Calculated properties

Crystal & Symmetry & System & Theory & Result \\
\hline
Cr2Nb3N5 & P-6m2, #187 & - & PET-OMat-S (machine-learned potential) & heat of formation -0.82 eV/atom \\
Cs2TiF6 & P-3m1, #164 & (0001) in-plane biaxial strain of -1.5% & WC & E(ε) − E(0) 1.413 meV/atom; average in-plane normal stress (+ tensile, − compressive) -0.839 GPa \\